HSE predicts that a nearest-neighbor Oᵢ–Si_Ga pair in IGZO in P2/m (cation-ordered structure, lowest-energy configuration for each charge state) (remark: the pair may not be bound; the supercell may bias an open shell's anisotropy; not checked against measurements) has an ε(+2/+1) − E_VBM at ΔV/V = -1.5% (hydrostatic) of 0.315 eV, an ε(+2/+1) − E_VBM at ΔV/V = +1.5% (hydrostatic) of 0.493 eV, a CTL (+2/+1) referenced to the valence band edge, -2% in-plane biaxial strain on (001) of 0.639 eV, a CTL (+2/+1) referenced to the valence band edge, +2% in-plane biaxial strain on (001) of 0.217 eV, a CTL (+2/+1) referenced to the valence band edge at -1% strain, uniaxial loading along [100] of 0.438 eV and a CTL (+2/+1) referenced to the valence band edge at +1% strain, uniaxial loading along [100] of 0.369 eV.
rev-vdW-DF2//r²SCAN+rVV10 predicts that the reaction [C2F3O2]* + Hf(NMe2)4 → NMe2* + [C2F3O2]Hf(NMe2)3 (Hf(NMe2)4 = tetrakis(dimethylamido)hafnium) at a full inhibitor layer of CF3COOH (bound by CF3COOH + OH* → C2O2F3* + H2O; 3.4 per nm²) on a-SiO₂ slab with 4.1 surface OH per nm² (1.45 nm² supercell) (remark: not checked against measurements; one patch of a glass that a learned potential made; the by-product is still bonded; the slab has a lower form) has a reaction energy ΔEr from isolated reactants to the intermediate before by-product release of -0.67 eV.